Computed values

[PBEsol+DMFT] ZnAgNiLa2(010) slab [P21/m, no. 11], 4.5-Å-thick slab: largest long-lived d-shell local moment in the paramagnetic state = 0.040 Bohr magnetons, largest unscreened (instantaneous) d-shell local moment = 0.996 Bohr magnetons, QP mass enhancement = 1.030
[BEEF-vdW] Ni5Rh2Ir [I4/mmm, no. 139]: net spin moment = 0.5 μ_B/atom
[r2SCAN+D3(BJ)] GaInSeTe [P63mc, no. 186], Zn-on-In substitution (Zn_In), 1-in-8 replacement: a = 4.047 Å, length of lattice vector c = 16.67 Å, average distance from the dopant site to its 4 nearest neighbors = 2.478 Å, ΔV/V (per-atom volumes) = -2.242 %
[GGA-PBEsol] CuPt2, (0001) thin film, roughly 13 Å in thickness, outermost Pt sites occupied by Ni: DOS within ~0.2 eV of EF = 1.484 states/eV per atom, spin polarization near the Fermi level = -61.72 %, maximum site-projected spin moment = 0.601 Bohr magnetons
[GGA-PBEsol] CoFe6(101) slab [I4/mmm, no. 139], 8.3-Å-thick slab: computed band gap Eg = 0.0 eV
[GGA-PBEsol] PtCs4O4 [I4/m, no. 87], F-on-O substitution (F_O), 1-in-16 replacement: DOS within ~0.4 eV of EF = 0.709 states/eV per atom
[MACE-MPA-0+D3(BJ) (machine-learned potential)] Hf4TeSe3H4I4 [R3m]: polycrystalline shear modulus in the Voigt-Reuss-Hill approximation = 23.97 GPa, Young's modulus (Voigt–Reuss–Hill average) = 59.92 GPa, single-crystal elastic constant C11 = 139.3 GPa, single-crystal elastic constant C12 = 42.53 GPa, single-crystal elastic constant C13 = 4.17 GPa, single-crystal elastic constant C33 = 46.07 GPa
[HSEsol] SnZnSc(010) slab [Pnma, no. 62], 8.6-Å-thick slab: work function = 4.3 eV
[GGA-PBEsol] B1 CeN(110) slab, 8.8-Å-thick slab: surface energy per unit area = 1.9 J m-2
[r2SCAN meta-GGA] Pt3Fe [P4/mmm, no. 123], Pd-on-Pt substitution (Pd_Pt) (site 1 of 2), 1-in-24 replacement: DOS within ~0.4 eV of EF = 0.705 states/eV per atom, total magnetization of the cell = 0.000 Bohr magnetons, maximum site-projected spin moment = 3.629 Bohr magnetons
[PET-OMat-S (machine-learned potential)] Ti2Cr [I4/mmm], (101) surface, 11.6 Å film: surface energy per unit area = 2.3 J m-2
[PET-OMat-S (machine-learned potential)] GaZnAu4Sc2 [R-3m, no. 166]: incompressibility = 106 GPa